Calculated properties

When Co on Ga's site in InGaZnO4 (P2/m) (Ga and Zn ordered in rows, charge 0, spin 2, about Cs symmetry, nucleus: Zn with 4 O at 1.98 to 2.01 Å, 3.34 Å from the atom with the most spin, mean of 2 alike) is calculated with PBEsol on HSE06 geometries, the C_Q(⁶⁷Zn) is -6.30 MHz and the Voronoi spin population of the atom is 0.014 electrons.
We ran r2SCAN on HSE06 geometries on substitutional Ag on the Zn site (Ag_Zn) in wurtzite zinc oxide (P63mc, hexagonal) (charge 0, spin 1/2, about C3v symmetry, nucleus: Zn with 4 O at 1.96 to 2.00 Å, 3.26 Å from the atom with the most spin, mean of 3 alike) and found that its C_Q(⁶⁷Zn) is 8.04 MHz and its Voronoi spin population of the atom is 0.004 electrons.